Simulation summary

CaB6 (calcium boride) (Pm-3m) by r²SCAN -> E_f -0.48 eV per atom; vs observed: formation enthalpy -28.6 kcal/mol (298 K)
MgAgAs-type ScAuSn(1 1 0), 6.9 Å thick layer by MACE-MPA-0+D3(BJ) (machine-learned potential) -> surface energy γ 1.46 J/m²
D023 zirconium trialuminide(1 0 0) (I4/mmm), 4.0 Å thick layer by r²SCAN -> surface energy γ 1.81 J/m²
ordered W0.25Mo0.75Se0.25Te1.75 (P3m1) by rVV10 -> unit cell dimension a 3.567 Å, c 28.19 Å
IrTe2 (iridium ditelluride) (C2/m), (0 1 0) facet, 6.0 Å thick layer by r²SCAN (remark: doubtful: it includes the strain energy of another functional's geometry) -> surface energy γ 1.02 J/m²
hafnium vanadium sulfide HfVS4, isolated sheet by GGA-PBE -> total magnetic moment per atom 0.17 Bohr magnetons per atom
ordered Sr0.5Ca0.5TiO3 (I-42m), Ba dopant on a Sr site (BaSr), 1 out of 4 by r²SCAN -> energy of substitution 0.54 eV
zircon-type ZrSiO4(1 1 0), 9.4 Å thick layer by r2SCAN+rVV10 -> electron affinity χ 3.44 eV
ordered Ta0.5Nb0.5Ru (P4/mmm) by PET-MAD-S 1.6 (machine-learned potential) -> E_f -0.32 eV per atom
intermetallic Ni2Cu(11-20) (P-3m1), 6.3 Å thick layer by GGA-PBE -> total magnetic moment per atom 0.41 Bohr magnetons per atom
strontium calcium fluoride SrCa2F6 (I4/mmm) by GGA-PBEsol -> static k value 7.8
La2GaAlO6 (R-3), (11-20) surface, 5.4 Å film by DFT-LDA -> IP 6.19 eV